DFT results

Compound & Symmetry & System & Theory & Remark & Result \\
\hline
GeO8SnZr2 & I-4 & - & PET-MAD-S 1.6 (machine-learned potential) & - & lowest optical phonon at the zone centre (negative if imaginary) 34.67 cm⁻¹ \\
ordered WSi0.75Ge1.25 & Imm2 & at 10 GPa & HISS+SOC & - & volume 13.6 Å³ per atom \\
dititanium nitride (Ti2N) & P-3m1 & - & MACE-MPA-0 (machine-learned potential) & doubtful: the cell is unstable against strain in DFT & bulk modulus 173 GPa \\
Co2PdSn4 & R-3m & biaxial ε∥ = +2.25%, (0001) plane & HSE06 & - & calculated band gap 0.00 eV \\
magnesium cyanamide (MgCN2) & R-3m & uniaxially strained by +1% along [0001] & r2SCAN & - & calculated smallest direct gap 5.274 eV \\
MgNaP & P4/nmm & - & r2SCAN & - & formation energy -0.77 eV per atom \\
CInMoTi & P6_3mc & - & PET-OMat-S (machine-learned potential) & - & volume 14.8 Å³ per atom \\
Ag2BInS4 & I-4 & lattice parameters set to Ag2GaBS4 values & MVS & - & calculated band gap 2.26 eV \\
AgCaMgY & F-43m & uniaxially strained by +2.4% along [110] & PBEsol & - & lowest optical phonon at the zone centre (negative if imaginary) 63.41 cm⁻¹ \\
BrCl5InLi2Rb & P1 & - & HSE06 & - & calculated band gap 4.94 eV \\
HfIn4Ta & P4/mmm & - & MACE-MPA-0 (machine-learned potential) & - & volume 22.5 Å³ per atom \\
MnPt5 & Cmmm & - & AM05 & doubtful: it includes the strain energy of another functional's geometry & formation energy -0.19 eV per atom \\